Simulation summary

compound & space group & case & theory & remark & result \\
\hline
reaction RhO(EtCp)* → RhO* + (EtCp)* on Rh(211) & - & - & harmonic transition-state theory on r²SCAN+rVV10//rev-vdW-DF2 & the same calculation in rev-vdW-DF2 missed its lab check on barriers; a bond is so stretched that an adsorbate may be little more than its pieces; the slab's lower magnetic state isn't used & log10 k$_{fwd}$ (s⁻¹) at 200 °C 8.5; log10 k$_{fwd}$ (s⁻¹) at 300 °C 9.3; log10 k$_{fwd}$ (s⁻¹) at 400 °C 9.9 \\
amorphous In-Ga oxide (In:Ga = 1:2) & - & O atom (of those within 4 Å) whose 1s level changes most at an O vacancy holding one H (charge -1; with two electrons trapped on metals) & LAK ΔSCF on r²SCAN geometries & not checked against measurements; a learned potential made the glass; without the cell's charged background, about 0.2 eV higher per unit of positive charge; some sites may ionize in a larger cell; some sites aren't minima in HSE06; some sites include a lasting rearrangement of the glass; most sites are probably less stable than at charge +1 & average O 1s binding energy of the 8 sites bonded to 1 In and 2 Ga minus the average for O in the defect-free film -0.09 eV \\
wurtzite AlN & - & Ti at the Al position (TiAl), charge 0, spin 1/2, about Cs symmetry, nucleus: Al with 4 N at 1.86 to 1.90 Å, 3.17 Å from the atom with the most spin, mean of 2 alike & HSE06 & - & quadrupole coupling constant C$_{Q}$(²⁷Al) 2.02 MHz; asymmetry of the EFG tensor 0.54; integrated spin magnetization in the atom's Voronoi volume 0.005 electrons; local s-channel spin population (PAW-sphere projection) 0.001 electrons; PAW-sphere p spin population of the atom 0.002 electrons \\
c-BN & - & antisite N on the B sublattice (NB), charge +1, C3v symmetry, atom: the defect's N, with 3 N as neighbours & HSE06 at r²SCAN's lattice & - & ω$_{E}$ (stiffest axis, all other atoms clamped) 888 1/cm \\
(V_N + O) near the interface of polar-oriented Al$_{0.25}$Ga$_{0.75}$N with overlying Si$_{3}$N$_{4}$ & - & 3.9 Å into the Al0.25Ga0.75N from interface 1, the metal face, (0001), of Al0.25Ga0.75N against Si3N4 & HSE06 & one site in one model; not checked against measurements & binding energy E$_{b}$ referenced to an isolated O atom, positive for a bound state, with the defect charge unchanged at +1 7.80 eV; binding energy E$_{b}$ referenced to an isolated O atom, positive for a bound state, with the defect charge unchanged at 0 6.95 eV; binding energy E$_{b}$ referenced to an isolated O atom, positive for a bound state, with the defect charge unchanged at -1 6.45 eV; O BE w.r.t. isolated atom (Fermi level at Al$_{0.25}$Ga$_{0.75}$N VB maximum, positive = bound) 6.52 eV; energy released on binding a free O atom with the Fermi level in the middle of the Al$_{0.25}$Ga$_{0.75}$N band gap 7.80 eV; E$_{bind}$(O) (isolated-atom reference, exothermic positive, E$_{F}$ = E$_{CBM}$ of Al$_{0.25}$Ga$_{0.75}$N) 6.65 eV \\
w-ZnO:Mn with Mn at 8.33% of cation sites & - & stress-free, one quasi-random Zn44Mn4O48 cell, uniform polarization reversal through the layered hexagonal structure & r²SCAN+rVV10 & - & cell volume per cation at the saddle point 22.62 Å³; c/a at the transition state 1.298 \\
C dangling bond (backed by three Si) with added OH near the interface of Al2O3 on 4H-SiC(0001) & - & 1.1 Å into the 4H-SiC from interface 2, the C face, (000-1), of 4H-SiC against Al2O3 & HISS & one site in one model; the site was built around H, so may be tight; a lower structure may be missing; the passivant also bonds to other atoms; its depth differs with its charge; not checked against measurements & OH-radical binding energy (bound if >0), q = 0 before and after binding 2.81 eV; binding energy (positive if bound) relative to a free OH radical (Fermi level at mid-gap of 4H-SiC) 2.68 eV; binding energy (positive if bound) relative to a free OH radical (Fermi level at the CBM of 4H-SiC) 0.84 eV \\
HfZrO4 & Pc & S on O's site, on the O site with 1 Hf + 2 Zr neighbours at a mean 2.11 Å, net spin 0 μB at charge 0 and 1 μB at charge -1, in a metastable form at charge 0 & DD-r²SCAN & from an extrapolated curve; such values missed their lab check & energy released on relaxing charge state -1 from the equilibrium geometry of charge state 0 to its own 0.64 eV; electron–phonon coupling strength (Huang–Rhys factor) in charge state -1, from the geometry of charge state 0 15 \\
interstitial O at the interfaces of SiO$_{2}$ with both polar surfaces of 4H-SiC & - & 0.3 Å into the 4H-SiC from interface 1, the Si face, (0001), of 4H-SiC against SiO2, bonded to 1 C + 1 Si at charge 0, bonded to 4 Si at charge -2, Fermi level at the VBM of 4H-SiC, against O2 molecules & r2SCAN & one site in one model; its depth differs with its charge; not checked against measurements & E$_{f}$ (q = -1) 4.68 eV; E$_{f}$ (q = -2) 5.46 eV \\
tetragonal Ta$_{4}$N$_{5}$ & I4/m, tetragonal & Zn at the N position (ZnN), the lowest of the inequivalent sites & r2SCAN & not checked against measurements & solution energy of Zn relative to bulk Zn and N$_{2}$ 4.22 eV \\
In$_{2}$O$_{3}$ in the amorphous state & - & In atom (bonded to 6 O; 2.30 Å from the defect) at an O vacancy (charge 0; the missing O was bonded to 4 In; nearest metals In at 1.7 Å, In at 2.0 Å, In at 2.3 Å, In at 2.7 Å and In at 3.4 Å) & r2SCAN & not checked against measurements; a learned potential made the glass; with the core hole its sign may differ & initial-state contribution to the In 1s binding energy shift from the average over In atoms in the defect-free film 0.43 eV; In 1s binding energy shift in the initial-state approximation, relative to the same atom without the defect 0.12 eV \\
orthorhombic TiSi$_{2}$ & Fddd, orthorhombic & Cr randomly substituted for Ti, 11.9 per 100 lattice sites, or 36% of the Ti sites, begun with parallel moments & PBEsol & - & volumetric mass density 4.50 g/cm3; volume change relative to the perfect crystal with the same number of lattice sites (uncertainty at least 0.5 percentage points) -5.8 % \\
(2×1) reconstruction of clean Si(001) & - & band of the Si-H stretch of SiH bonded to three Si (one mode per cell) at the reacting site after the step SnH4(g) → SnH3* + H* (at neighbouring atoms of two dimers in one row (bare Si and bare Ge)), 2.4 nm² cell & rev-vdW-DF2 & the product may have lower forms & harmonic frequency 2088 1/cm \\
H-covered (000-1) surface of InN & - & reaction In(CH3)3(g) + H* → In(CH3)2* + CH4(g) (exchange with a surface group; the molecule's C atom bonds to the surface group's H atom, and the rest of the molecule stays on the surface) at a surface N atom, H on three top atoms in four, 1.30 nm² cell & HSE06-D3(BJ)//r²SCAN+rVV10 & not checked against measurements & activation barrier from the adsorbed state 1.57 eV; E$_{TS}$ relative to separated reactants -0.45 eV; backward barrier from the adsorbed products 0.59 eV \\
the gas-phase ion-pair formation e⁻ + Cr(CO)4(SMe2) → Cr(CO)4⁻ + Me2S⁺ + e⁻ & - & - & r²SCAN-D4//ωB97X-D3(BJ) & not checked against measurements & thermodynamic threshold energy at 0 K 7.99 eV \\
Al(C$_{2}$H$_{5}$)$_{3}$ on CH$_{3}$O-covered, Al-terminated Al$_{3}$Ta(110) (CH$_{3}$O coverage 8.6 nm⁻²) & - & 1.4 nm² cell & rev-vdW-DF2 & this method missed its lab check on clean surfaces; an adsorbed state may be short-lived; it may split as it lands; the layer has a lower arrangement that the search missed; it binds differently on the clean surface & weakening of adsorption relative to the clean surface (positive if weaker) 0.80 eV \\
cubic NiAl & Pm-3m, cubic & defect complex of Ti_Al with off-centre O_Ni, CsCl type structure, 108-site supercell, 4.50 Å apart, on lattice sites 4.75 Å apart, sharing no host neighbours, O beside 4 Al and 1 Ni & r2SCAN & not checked against measurements; may include binding to the vacancy beside O & E$_{b}$ (positive if bound) 0.058 eV \\
bare Ru(0001) surface & - & ordered monolayer of the carboxylic acid C19H38O2 (R-COOH → RCOO* + ½ H2, R = octadecyl) & optB88-vdW on rev-vdW-DF2 geometries & not checked against measurements; a small difference, which magnifies errors & differential reaction energy per molecule from 3.97 to 4.54 molecules/nm² (negative = favorable) -3.6 eV; differential reaction energy per molecule from 4.54 to 5.29 molecules/nm² (negative = favorable) -2.8 eV \\
F adatom on Al/Rh-terminated RhAl(110) with 6.9 Al(CH$_{3}$) per nm² preadsorbed & - & 1.01 nm² cell & RPBE//rev-vdW-DF2 & the same calculation in rev-vdW-DF2 missed its lab check on clean surfaces; the surface itself rearranges; the layer rearranges into a higher form than its reference, and a lower one may exist & adsorption energy ΔE$_{ads}$ (exothermic negative) -4.05 eV; weakening of adsorption relative to the clean surface (positive if weaker) 0.25 eV \\
cluster of 6 silver atoms on the molybdenum (110) surface with half a monolayer of oxygen ordered (2×1) in threefold hollow sites & - & lowest form found, unreacted with the surface & RPBE & the same calculation in r2SCAN+rVV10 missed its lab check; a larger cell may hold a lower, longer shape; rests on an intact structure that is metastable against reacting with the surface & ΔE of fission into supported clusters of size 4 and 2 -0.13 eV \\
a-InGaZnO (In:Ga:Zn = 10:1:1) & - & O atom (neighbours In at 2.15 Å (which has 5 O), In at 2.16 Å (5 O), In at 2.16 Å (4 O), In at 2.52 Å (5 O); 2.48 Å from the defect) at an O vacancy holding one H (charge -1; as H on metal; the missing O was bonded to 3 In and 1 Ga; nearest metals In at 1.8 Å, Ga at 1.9 Å, In at 2.4 Å, In at 2.8 Å and In at 3.4 Å) & HSE06 ΔSCF on r²SCAN geometries & not checked against measurements; a learned potential made the glass; it may ionize in a larger cell; metals trap two of the electrons, and in HSE06 such forms are almost never as stable as charge +1; without the cell's charged background, about 0.2 eV higher per unit of positive charge & O 1s binding energy relative to the average for oxygen in the defect-free film -0.25 eV \\
O_i in the interfacial region of HfO$_{2}$ on Si(001) & - & 0.7 Å into the Si from interface 1, the upper (001) face of Si against HfO2, bonded to 2 Si at charge 0, bonded to 1 Hf + 2 Si at charge -2 & HSE06 & one site in one model; one charge is only metastable; this method missed its lab check & E(0/-2) − E$_{V}$, with E$_{V}$ of Si 1.49 eV; E$_{CBM}$(Si) − ε(0/-2) -0.37 eV; 0/-2 trap level above the valence band edge of amorphous HfO$_{2}$ 3.67 eV; CTL (0/-2) depth below the a-HfO$_{2}$ CBM 1.88 eV \\
a-InZnO (In:Zn = 2:1) & - & Zn atom (bonded to 4 O; to 5 O without the defect; 3.58 Å from the defect) at interstitial H (charge -1; as H on metal; nearest metals In at 2.0 Å, In at 2.1 Å, In at 2.8 Å, In at 3.0 Å and Zn at 3.0 Å) & LAK on r²SCAN geometries & such values missed their lab check; a learned potential made the glass; usually not the lowest form at this charge; includes a lasting rearrangement of the glass & ⁶⁷Zn quadrupolar coupling constant C_Q -24.1 MHz \\
Ge(100)-(2×1), with one Cl on each dimer atom & - & surface Ge atom (bonded to Cl and 2 Ge, and to O of the adsorbate; 1.0 Å below the adsorbate-free surface's top heavy atom) beside reacted RuO4 (inserted into a surface bond), coverage 0.78 per nm² & r²SCAN ΔSCF on r²SCAN+rVV10 geometries & its lab check passed, but had no case like this; a 3p hole stands in for the 3d one; other products may be lower & binding energy E$_{b}$ of the germanium 3d5/2 level with respect to the vacuum level of the surface without adsorbates (calibrated to one measured line) 35.80 eV; Ge 3d5/2 BE shift from the substrate signal 0.56 eV; initial-state contribution to the Ge 3d5/2 core-level shift relative to the substrate peak 0.22 eV; final-state contribution to the Ge 3d5/2 core-level shift relative to the substrate peak 0.34 eV \\
amorphous In-Ga oxide (In:Ga = 2:1) & - & O atom (bonded to 3 In and 1 Ga; 3.32 Å from the defect) at an O vacancy holding two H (charge +2; as one H on metal and a hydroxyl; the missing O was bonded to 2 In and 2 Ga; nearest metals Ga at 1.9 Å, In at 2.2 Å, In at 2.3 Å, Ga at 3.3 Å and Ga at 3.5 Å) & r2SCAN & not checked against measurements; a learned potential made the glass; without the cell's charged background, about 0.2 eV higher per unit of positive charge; with the core hole its sign may differ & initial-state contribution to the O 1s binding energy shift from the average over O atoms in the defect-free film 0.25 eV; O 1s binding energy shift in the initial-state approximation, relative to the same atom without the defect 0.09 eV \\
amorphous indium tin oxide (In:Sn = 5:1 in atomic ratio) with interstitial hydrogen & - & 155-atom sample no. 5, Fermi level at the conduction band minimum, against ½H2 & HSE06 & a learned potential made the glass; the activation energy is too high, to judge by measurements on In-Ga-Zn oxides & E$_{f}$ + E$_{m}$ (lowest formation energy, long-range migration barrier), q = +1 -0.28 eV \\
Sb & R-3m & cleavage on the (01-12) plane, A7 structure, cut between atomic planes 2.92 Å apart & r2SCAN & - & rigid decohesion energy at an opening of 0.15 Å 0.036 J/m2; rigid decohesion energy at an opening of 0.3 Å 0.120 J/m2; rigid decohesion energy at an opening of 0.45 Å 0.222 J/m2; rigid decohesion energy at an opening of 0.49 Å 0.250 J/m2; rigid decohesion energy at an opening of 0.6 Å 0.328 J/m2; rigid decohesion energy at an opening of 0.8 Å 0.460 J/m2 \\
θ-Al2O3 & C2/m & Zn on Al's site next to a vacancy of Al, in the lowest form on its migration path & r2SCAN & the pair may not be bound; a rival form or path lies close; not checked against measurements & lowest principal elastic dipole moment at charge -4 and E$_{F}$ = E$_{v}$ (positive sign: defect expands the lattice) -5.0 eV; middle eigenvalue of the elastic dipole tensor, charge state -4, E$_{F}$ at the valence band maximum (positive for lattice expansion) 9.5 eV; P$_{1}$ in the -4 charge state for E$_{F}$ = E$_{v}$ (elastic dipole principal values ordered P$_{1}$ ≥ P$_{2}$ ≥ P$_{3}$, positive for dilatation of the crystal) 19.3 eV \\
α-cristobalite SiO$_{2}$(101) surface with 4.9 single silanol groups/nm² & - & reaction Ge-O-H* + Ti(OMe)4 → Ge-O-Ti(OMe)3* + MeOH (next cycle's ligand exchange; following O-H* + GeCl4 → O-GeCl3* + HCl and then O-GeCl3* + H2O → O-GeCl2(OH)* + HCl and then O-GeCl2(OH)* + H2O → O-GeCl(OH)2* + HCl and then O-GeCl(OH)2* + H2O → O-Ge(OH)3* + HCl; the grafted Ge is bonded to one O of the surface), 1.63 nm² cell & HSE06-D3(BJ)//r²SCAN+rVV10 & - & E$_{LUMO}$ − E$_{vac}$ of the slab after reaction, with any gaseous byproduct removed -1.77 eV \\
cubic BAs & F-43m & Na on B's site, charge -2, Na relaxed off the site, like an interstitial beside a vacancy, no free-carrier scattering, 1e20 defects/cm³ & HSE06 (partly with r²SCAN force constants) + T-matrix and Boltzmann transport & the same calculation in r2SCAN missed its lab check on dopants that give free carriers; from a small supercell, whose images affect the defect strongly; rough, as a distortion around the defect is nearly unstable & average phonon-defect relaxation rate 1/τ at 1.5 THz, mass mismatch only 0.0058 ns⁻¹; average phonon-defect relaxation rate 1/τ at 2 THz, mass mismatch only 0.019 ns⁻¹; average phonon-defect relaxation rate 1/τ at 3 THz, mass mismatch only 0.12 ns⁻¹; average phonon-defect relaxation rate 1/τ at 4 THz, mass mismatch only 0.59 ns⁻¹; average phonon-defect relaxation rate 1/τ at 6 THz, mass mismatch only 1.7 ns⁻¹; average phonon-defect relaxation rate 1/τ at 8 THz, mass mismatch only 0.42 ns⁻¹ \\
tetragonal ordered Ga$_{0.5}$Al$_{0.5}$Sb & P-4m2, tetragonal & Hf at the Al position (HfAl), an ordered alloy & HSE06 & - & shortest Hf–Sb separation, defect charge +1 2.80 Å; displacement of Hf from the lattice site in charge state +1 0.03 Å; shortest Hf–Sb separation, defect charge 0 2.79 Å; displacement of Hf from the lattice site in charge state 0 0.04 Å \\
PbTiO$_{3}$ (perovskite) & - & (111) film at +2% biaxial strain, space group Cm, pseudocubic axes a ≤ b ≤ c & PBEsol on r²SCAN+rVV10 geometries & this method missed its lab check & clamped-ion permittivity ε$_{∞}$,a 7.33; ε$_{∞}$ along b 7.33; cc component of the high-frequency dielectric tensor ε$_{∞}$ 7.00 \\